Computed values

H-terminated Si(100)-(2×1) (one H per dimer atom), etch step (*Si)2(*SiH)SiF + HF(g) + H2O(g) → (*Si)(*SiH)SiF2 + *SiH + H2O(g) (HF breaking the Si-Si back bond, with H2O as the proton's relay; doped with P; P in place of a subsurface Si, two bonds from the site), computational cell spanning 1.18 nm² in the surface plane by HSE06-D3(BJ)//r²SCAN+rVV10 (remark: not checked against measurements; a better way to the gas may need less; for very heavy doping, and the dopant's effect is uncertain by about 0.1 eV) -> desorption energy E$_{des}$ of the volatile product 0.35 eV
F-43m phase of SiGe with V-for-Ge substitution at 6.25% of the Ge positions (doping level 1.5×10²¹ cm⁻³), ordered alloy, periodic dopants in charge state q = 0, undoped lattice parameters from r2SCAN, w/o SOC by r2SCAN (remark: the same calculation in HSE06 missed its lab check) -> computed change in E$_{g}$ on adding as many holes to the undoped host in jellium 0.032 eV, hole effective mass from the plasma frequency (undoped host in jellium, same p) 0.349 m_e, bare plasma energy of the undoped host with the same number of holes in jellium 2.41 eV
H-terminated Ge(100)-(2×1) (one H per dimer atom), band of the bend of GeH bonded to three Ge (8 modes per cell) at the reacting site after the step Ge-H* + Hf(NEtMe)4 → Ge-Hf(NEtMe)3* + HNEtMe, cell covering 1.3 square nanometres by r²SCAN+rVV10 (remark: not checked against measurements; the product may have lower forms) -> infrared intensity per cell for polarization perpendicular to the surface 1.6 km/mol
Ni$_{2}$Al$_{3}$ [P$\bar{3}$m1, No. 164], solute Hf atoms, Δμ$_{i}$ ≤ 0 and vacancy E$_{f}$ ≥ 0 as the only bounds on the rich limits, no limits from other compounds by RPBE on r²SCAN geometries (remark: the same calculation in r2SCAN missed its lab check; this route is in doubt) -> Ni-rich equilibrium activation enthalpy of diffusion via V_Al, with its most stable site as the zero of energy 2.28 eV, Q (V_Al mechanism, equilibrium, Al-rich, from the most stable site) 3.27 eV
amorphous GeO$_{2}$ network, reaction Ge-O + HCl → Ge-Cl + H-O of one molecule with one Ge-O bond, for one 1.75 Å Ge–O bond chosen for its low-energy transition state, attacked Ge coordinated by 4 O, leaving O by 2 Ge, Ge–O–Ge angle 128° by PBE0-D3(BJ) on r²SCAN+rVV10 geometries (remark: not checked against measurements; a learned potential made the glass) -> reactant complex energy with respect to the isolated molecule and the empty glass -0.44 eV
CoSi$_{2}$ [Fm$\bar{3}$m, No. 225], B in an interstitial position ($\mathrm{B_{i}}$), B on the Co site with the host atom pushed off it, p(B$_{2}$H$_{6}$) = p(H$_{2}$) = 1 bar, assuming no compound formation by r2SCAN (remark: not checked against measurements; the lowest interstitial has a host atom off its site, which may take a high barrier to reach; in the undisturbed crystal it would dissolve less, bind to vacancies much more strongly and perhaps move faster; beyond the dilute limit, so only a formal value) -> log10 of the equilibrium concentration of dissolved B in atoms per host atom at 400 °C 0.8, log10 of the equilibrium concentration of dissolved B in atoms per host atom at 800 °C 2.8
amorphous In-Zn-O with In:Zn = 1:5, O atom (bonded to 4 Zn at 1.95 to 2.01 Å), pristine, quenched model 4 by r²SCAN with semicore states (remark: such values missed their lab check; a learned potential made the glass) -> ¹⁷O quadrupole coupling constant (C_Q) -1.23 MHz
bare Ru(0001), ordered monolayer of the alkyne C12H5F17 (R-C≡CH → RCC* + ½ H2, R = 1H,1H,2H,2H-perfluorodecyl), 3.17 molecules per nm², 2 per cell by rev-vdW-DF2 (remark: this kind of calculation missed its lab check; such tilts were far too large) -> mean tilt angle θ of the tails relative to the surface normal 33.5 degrees